DFT results

Q: What does r2SCAN+rVV10 give for AlCl₃ adsorption on TiN(111) carrying a complete F overlayer in the positions of the next N plane (not dissociated, surface concentration 1.08E14 cm-2) (remark: an idealized termination; at best metastable, as a reacted form is lower in r2SCAN+rVV10)?
A: The deformation energy of the surface is 0.30 eV, the adsorbate contribution to the deformation energy is 0.25 eV, the interaction energy between the distorted adsorbate and distorted surface is -1.34 eV, the adsorption energy contribution from nonlocal vdW correlation is -0.36 eV, the change in zero-point energy upon adsorption is 0.03 eV and the top harmonic vibrational wavenumber of the adsorbate is 578 cm⁻¹.

Q: What does r2SCAN+rVV10 give for hexafluorobutadiene adsorbed on bare α-Al2O3(0001) (not dissociated, surface concentration 0.73E14 cm-2)?
A: The deformation energy of the surface is 2.98 eV, the adsorbate contribution to the deformation energy is 3.38 eV, the interaction energy between the distorted adsorbate and distorted surface is -7.82 eV and the adsorption energy contribution from nonlocal vdW correlation is -0.51 eV.

Q: What does r2SCAN+rVV10 give for H₂O₂ on clean Si(100)-p(2×2) with buckled dimers (not dissociated, surface concentration 0.85E14 cm-2) (remark: at best metastable, as a reacted form is lower in r2SCAN+rVV10)?
A: The deformation energy of the surface is 0.14 eV, the adsorbate contribution to the deformation energy is 0.07 eV, the interaction energy between the distorted adsorbate and distorted surface is -1.26 eV, the adsorption energy contribution from nonlocal vdW correlation is -0.13 eV, the change in zero-point energy upon adsorption is 0.04 eV and the top harmonic vibrational wavenumber of the adsorbate is 3292 cm⁻¹.

Task: estimate the r2SCAN+rVV10 result for TaI₅ adsorbed on hydroxylated α-cristobalite SiO₂(101) with 4.9 single Si–OH groups per nm² (not dissociated, surface concentration 0.61E14 cm-2).
Answer: deformation energy of the surface 0.42 eV, adsorbate contribution to the deformation energy 0.47 eV, interaction energy between the distorted adsorbate and distorted surface -2.02 eV, adsorption energy contribution from nonlocal vdW correlation -0.56 eV, change in zero-point energy upon adsorption 0.01 eV and top harmonic vibrational wavenumber of the adsorbate 203 cm⁻¹

Task: estimate the r2SCAN+rVV10 result for C₂H₆ on an initially clean (100) surface of Si₀.₅Ge₀.₅ with tilted (buckled) dimers in a p(2×2) arrangement (not dissociated, surface concentration 0.82E14 cm-2) (remark: one random arrangement of the alloy).
Answer: deformation energy of the surface 0.00 eV, adsorbate contribution to the deformation energy 0.00 eV, interaction energy between the distorted adsorbate and distorted surface -0.28 eV and adsorption energy contribution from nonlocal vdW correlation -0.18 eV

Q: What does r2SCAN+rVV10 give for acetylacetone (enol) adsorbed on β-Si3N4(0001) with 6.0 F and 6.0 NH per nm² (not dissociated, surface concentration 0.67E14 cm-2)?
A: The deformation energy of the surface is 0.03 eV, the adsorbate contribution to the deformation energy is 0.03 eV, the interaction energy between the distorted adsorbate and distorted surface is -0.68 eV and the adsorption energy contribution from nonlocal vdW correlation is -0.33 eV.

Q: What does r2SCAN+rVV10 give for In(acac)3 adsorbed on amorphous InGaZnO4 with 6.9 OH per nm² (coverage 0.43 per nm², intact) (remark: partly dissociated, with a bond stretched by over 18%; one small patch, and a learned potential made the glass; the surface is metastable, as it has a lower form; a bond of the surface opens)?
A: The deformation energy of the surface is 1.93 eV, the adsorbate contribution to the deformation energy is 2.11 eV, the interaction energy between the distorted adsorbate and distorted surface is -6.07 eV and the adsorption energy contribution from nonlocal vdW correlation is -1.01 eV.

Task: estimate the r2SCAN+rVV10 result for MgCp2 adsorbed on bare Ir(111) (coverage 0.98 per nm², intact) (remark: partly dissociated, with a bond stretched by over 18%).
Answer: deformation energy of the surface 0.34 eV, adsorbate contribution to the deformation energy 3.63 eV, interaction energy between the distorted adsorbate and distorted surface -6.04 eV and adsorption energy contribution from nonlocal vdW correlation -0.99 eV

Task: estimate the r2SCAN+rVV10 result for SiH2(NHtBu)2 adsorbed on hydroxylated monoclinic HfO2(-111), with 2.3 terminal OH, 2.3 bridging OH and 2.3 H2O per nm² (not dissociated, surface concentration 0.76E14 cm-2).
Answer: deformation energy of the surface 0.20 eV, adsorbate contribution to the deformation energy 0.18 eV, interaction energy between the distorted adsorbate and distorted surface -1.60 eV and adsorption energy contribution from nonlocal vdW correlation -0.64 eV

Q: What does r2SCAN+rVV10 give for EtSH adsorbed on GaN(0001), with NH2 on three in four of the top Ga atoms and NH3 on the rest (coverage 0.95 per nm², intact) (remark: the slab has an unscreened polarization field)?
A: The deformation energy of the surface is 0.01 eV, the adsorbate contribution to the deformation energy is 0.00 eV, the interaction energy between the distorted adsorbate and distorted surface is -0.41 eV and the adsorption energy contribution from nonlocal vdW correlation is -0.22 eV.

Q: What does r2SCAN+rVV10 give for acetylacetone (enol) adsorbed on chlorinated rutile TiO2(110), with 2.6 terminal Cl and 2.6 bridging Cl per nm² (coverage 0.87 per nm², intact)?
A: The deformation energy of the surface is 0.94 eV, the adsorbate contribution to the deformation energy is 0.99 eV, the interaction energy between the distorted adsorbate and distorted surface is -3.54 eV and the adsorption energy contribution from nonlocal vdW correlation is -0.60 eV.

Task: estimate the r2SCAN+rVV10 result for Ta(NtBu)(NEt2)3 adsorbed on a free monolayer of MoS2 (coverage 0.72 per nm², intact).
Answer: deformation energy of the surface 0.00 eV, adsorbate contribution to the deformation energy 0.05 eV, interaction energy between the distorted adsorbate and distorted surface -1.02 eV and adsorption energy contribution from nonlocal vdW correlation -0.89 eV

Task: estimate the r2SCAN+rVV10 result for SiMe3(OMe) adsorbed on bare C54-TiSi2(001) (not dissociated, surface concentration 0.64E14 cm-2) (remark: the thin slab distorts; the surface is metastable, as it has a lower form; at best metastable, as a reacted form is lower in r2SCAN+rVV10; a bond of the surface opens).
Answer: deformation energy of the surface 0.28 eV, adsorbate contribution to the deformation energy 0.19 eV, interaction energy between the distorted adsorbate and distorted surface -1.65 eV and adsorption energy contribution from nonlocal vdW correlation -0.42 eV

Task: estimate the r2SCAN+rVV10 result for SiHMe3 adsorbed on Ge(100)-(2×1), with one H on each dimer atom (not dissociated, surface concentration 0.78E14 cm-2).
Answer: deformation energy of the surface 0.00 eV, adsorbate contribution to the deformation energy 0.00 eV, interaction energy between the distorted adsorbate and distorted surface -0.30 eV and adsorption energy contribution from nonlocal vdW correlation -0.24 eV

Task: estimate the r2SCAN+rVV10 result for CF₃COOH adsorbed on a bare Cu₂O(111) slab (not dissociated, surface concentration 0.81E14 cm-2) (remark: at best metastable, as a reacted form is lower in r2SCAN+rVV10).
Answer: deformation energy of the surface 0.39 eV, adsorbate contribution to the deformation energy 0.17 eV, interaction energy between the distorted adsorbate and distorted surface -1.47 eV and adsorption energy contribution from nonlocal vdW correlation -0.31 eV

Q: What does r2SCAN+rVV10 give for Ti(NMe2)4 adsorbed on hydroxylated bixbyite Y2O3(111), with 3.1 bridging OH per nm² (coverage 0.52 per nm², intact)?
A: The deformation energy of the surface is 0.59 eV, the adsorbate contribution to the deformation energy is 1.72 eV, the interaction energy between the distorted adsorbate and distorted surface is -4.19 eV and the adsorption energy contribution from nonlocal vdW correlation is -0.93 eV.